DFT results

- NaLiN$_{2}$O$_{6}$ in No. 148: r2SCAN meta-GGA (remark: doubtful: it includes the strain energy of another functional's geometry) ΔE$_{f}$ -1.04 eV/atom
- WTiC in No. 160: r2SCAN meta-GGA ΔE$_{f}$ -0.44 eV/atom
- delta-Al$_{3}$Ni$_{2}$: DFT (PBEsol) ΔE$_{f}$ -0.63 eV/atom [experimental value: formation enthalpy -67.5 kcal/mol (298 K)]
- HfNbC$_{2}$ in No. 123: r2SCAN meta-GGA ΔE$_{f}$ -0.92 eV/atom
- Ta3TiC4 in P4/mmm: r2SCAN meta-GGA ΔE$_{f}$ -0.86 eV/atom
- BeMgZnTe$_{3}$ in No. 156: DFT (PBEsol) ΔE$_{f}$ -0.47 eV/atom
- TiZr3N4 in I4/mmm: r2SCAN meta-GGA ΔE$_{f}$ -1.90 eV/atom
- NaCuSi in No. 194: DFT (PBEsol) ΔE$_{f}$ 0.19 eV/atom
- ZrNb$_{3}$C$_{4}$ in No. 221: DFT-LDA ΔE$_{f}$ -0.74 eV/atom
- ordered GaAs$_{0.75}$Sb$_{0.25}$ in No. 121: DFT-LDA ΔE$_{f}$ -0.26 eV/atom
- Ti2TaWN2 in P4mm: revPBE ΔE$_{f}$ -0.41 eV/atom
- half-Heusler MgNiBi in No. 216: DFT (PBEsol) ΔE$_{f}$ -0.23 eV/atom